DFT-PBEsol predicts that Ba3Sn2RuO9 (space group P-3m1) has a D_calc of 7.231 g/cm^3, an average nearest-neighbor distance of 2.199 Å, a lattice parameter along the a axis of 5.784 Å, a lattice parameter c of 7.090 Å, an average distance between Sn and its 6 nearest neighbours of 2.063 Å and an average distance between Ru and its 6 nearest neighbours of 2.011 Å.

DFT-r2SCAN gives Ti4PdPt3Sn3Si (space group R3m) a D_calc of 9.233 g/cm^3, an average nearest-neighbor distance of 2.601 Å, a lattice parameter along the a axis of 8.633 Å, a lattice parameter c of 10.59 Å, an average distance between Sn and its 4 nearest neighbours of 2.685 Å and an average distance between Si and its 4 nearest neighbours of 2.531 Å.

DFT-PBEsol gives SnZrNa4Se6 (space group P1) a D_calc of 4.390 g/cm^3, an average nearest-neighbor distance of 2.706 Å, a lattice parameter along the a axis of 5.883 Å, a unit-cell parameter b of 6.901 Å, a lattice parameter c of 8.515 Å and an average distance between Sn and its 4 nearest neighbours of 2.633 Å.

DFT-PBEsol gives HfTi3N4 (space group Pm-3m) a D_calc of 7.909 g/cm^3, an average nearest-neighbor distance of 2.149 Å, a lattice parameter along the a axis of 4.298 Å, an average distance between Hf and its 6 nearest neighbours of 2.149 Å and an average distance between Ti and its 6 nearest neighbours of 2.149 Å.

DFT-r2SCAN predicts that AlIn3Ga2P2Sb4 (space group C2) has a D_calc of 5.102 g/cm^3, an average nearest-neighbor distance of 2.582 Å, a lattice parameter along the a axis of 6.125 Å, a unit-cell parameter b of 18.39 Å, a lattice parameter c of 6.125 Å and a β (conventional cell) of 90.25 degrees.

DFT-PBEsol gives AgLi4Cl3Br2 (space group Immm) a D_calc of 3.569 g/cm^3, an average nearest-neighbor distance of 2.595 Å, a lattice parameter along the a axis of 3.747 Å, a unit-cell parameter b of 5.321 Å, a lattice parameter c of 18.75 Å and an average distance between Li and its 6 nearest neighbours of 2.645 Å.

DFT-PBE predicts that Sn3SiO8 (space group Pmmm) has a D_calc of 6.167 g/cm^3, an average nearest-neighbor distance of 1.969 Å, a lattice parameter along the a axis of 3.121 Å, a unit-cell parameter b of 6.588 Å, a lattice parameter c of 6.708 Å and an average distance between Sn and its 6 nearest neighbours of 2.066 Å.

rVV10 predicts that W3ZrTe8 (space group Pm) has a D_calc of 8.411 g/cm^3, an average nearest-neighbor distance of 2.809 Å, a lattice parameter along the a axis of 6.593 Å, a unit-cell parameter b of 3.599 Å, a lattice parameter c of 13.86 Å and a β (conventional cell) of 93.44 degrees.

rev-vdW-DF2 predicts that WMoO4Cl4 (space group Pm) has a D_calc of 3.388 g/cm^3, an average nearest-neighbor distance of 1.979 Å, a lattice parameter along the a axis of 3.890 Å, a unit-cell parameter b of 7.952 Å, a lattice parameter c of 7.695 Å and a β (conventional cell) of 90.05 degrees.

DFT-PBEsol gives Si3C (space group P-4m2) a D_calc of 2.734 g/cm^3, an average nearest-neighbor distance of 2.054 Å, an average distance between C and its 4 nearest neighbours of 1.980 Å and an average distance between Si and its 4 nearest neighbours of 2.177 Å.

DFT-PBE gives Co3Ir (space group Imm2) a D_calc of 12.82 g/cm^3, an average nearest-neighbor distance of 2.532 Å, a lattice parameter along the a axis of 2.605 Å, a unit-cell parameter b of 8.254 Å, a lattice parameter c of 4.446 Å and an average distance between Co and its 12 nearest neighbours of 2.566 Å.

DFT-PBE gives SrBa3Li2Na2H12 (space group P-4m2) a D_calc of 3.463 g/cm^3, an average nearest-neighbor distance of 2.144 Å, a lattice parameter along the a axis of 5.788 Å, a lattice parameter c of 8.181 Å, an average distance between Ba and its 12 nearest neighbours of 2.906 Å and an average distance between Sr and its 12 nearest neighbours of 2.864 Å.

DFT-PBE gives Pt3SiGe (space group Cmcm) a D_calc of 14.20 g/cm^3, an average nearest-neighbor distance of 2.514 Å, a lattice parameter along the a axis of 3.523 Å, a unit-cell parameter b of 12.08 Å, a lattice parameter c of 7.541 Å and an average distance between Ge and its 7 nearest neighbours of 2.659 Å.

DFT-PBEsol predicts that Co3Fe2MnP3 (space group Amm2) has a D_calc of 7.584 g/cm^3, an average nearest-neighbor distance of 2.198 Å, a lattice parameter along the a axis of 3.407 Å, a unit-cell parameter b of 9.883 Å, a lattice parameter c of 5.676 Å and an average distance between Mn and its 11 nearest neighbours of 2.527 Å.

DFT-PBEsol predicts that Ti3HfO8 (space group I-42m) has a D_calc of 6.185 g/cm^3, an average nearest-neighbor distance of 1.900 Å, a lattice parameter along the a axis of 4.843 Å, a lattice parameter c of 10.31 Å, an average distance between Hf and its 4 nearest neighbours of 2.072 Å and an average distance between Ti and its 4 nearest neighbours of 1.895 Å.

DFT-PBEsol predicts that GaBAl6N8 (space group Pm) has a D_calc of 3.680 g/cm^3, an average nearest-neighbor distance of 1.809 Å, a lattice parameter along the a axis of 5.305 Å, a unit-cell parameter b of 3.067 Å, a lattice parameter c of 9.830 Å and a β (conventional cell) of 90.34 degrees.

DFT-PBEsol gives Sn2SrBaO4 (space group P2_1) a D_calc of 5.948 g/cm^3, an average nearest-neighbor distance of 2.211 Å, a lattice parameter along the a axis of 5.163 Å, a unit-cell parameter b of 10.69 Å, a lattice parameter c of 5.329 Å and a β (conventional cell) of 92.71 degrees.

DFT-PBEsol predicts that Ge3SnSi2N8 (space group C2) has a D_calc of 5.308 g/cm^3, an average nearest-neighbor distance of 1.782 Å, a lattice parameter along the a axis of 9.557 Å, a unit-cell parameter b of 6.879 Å, a lattice parameter c of 6.689 Å and a β (conventional cell) of 134.1 degrees.

DFT-PBEsol predicts that Ga3AlK2Rb2H16 (space group Fmmm) has a D_calc of 2.873 g/cm^3, an average nearest-neighbor distance of 1.907 Å, a lattice parameter along the a axis of 10.45 Å, a unit-cell parameter b of 10.46 Å, a lattice parameter c of 10.60 Å and an average distance between Al and its 6 nearest neighbours of 1.767 Å.

DFT-r2SCAN predicts that SiGe3N4O2 (space group P1) has a D_calc of 4.168 g/cm^3, an average nearest-neighbor distance of 1.730 Å, a lattice parameter along the a axis of 5.055 Å, a unit-cell parameter b of 5.423 Å, a lattice parameter c of 5.430 Å and an average distance between Ge and its 4 nearest neighbours of 1.812 Å.

DFT-PBEsol predicts that In3AlAs2Sb2 (space group Fmm2) has a D_calc of 5.326 g/cm^3, an average nearest-neighbor distance of 2.598 Å, a lattice parameter along the a axis of 8.732 Å, a unit-cell parameter b of 8.799 Å, a lattice parameter c of 12.41 Å and an average distance between In and its 4 nearest neighbours of 2.728 Å.

DFT-PBEsol predicts that InGaAsP (space group Pmn21) has a D_calc of 5.031 g/cm^3, an average nearest-neighbor distance of 2.423 Å, a lattice parameter along the a axis of 4.080 Å, a unit-cell parameter b of 8.153 Å, a lattice parameter c of 5.764 Å and an average distance between P and its 4 nearest neighbours of 2.490 Å.

DFT-r2SCAN gives Sn3Zn6La2 (space group P-62m) a D_calc of 7.056 g/cm^3, an average nearest-neighbor distance of 2.756 Å, a lattice parameter along the a axis of 8.014 Å, a lattice parameter c of 4.342 Å and an average distance between Sn and its 5 nearest neighbours of 2.713 Å.

DFT-PBE gives GeSc2Se2S2 (space group Imm2) a D_calc of 4.053 g/cm^3, an average nearest-neighbor distance of 2.576 Å, a lattice parameter along the a axis of 5.386 Å, a unit-cell parameter b of 5.409 Å, a lattice parameter c of 10.82 Å and an average distance between Se and its 4 nearest neighbours of 2.742 Å.